DFT results

HSE06 gives Se on a lattice site (Se_Si) in silicon (charge +1, spin 1/2, about Td symmetry, nucleus: Si with 3 Si at 2.34 Å and 1 Se at 2.53 Å, with the most spin, mean of 4 alike) an atomic spin population (Voronoi partitioning) of 0.114 electrons, a spin-up minus spin-down s occupation in the atom's PAW sphere of 0.003 electrons and a site-projected net spin of p character (PAW sphere) of 0.039 electrons.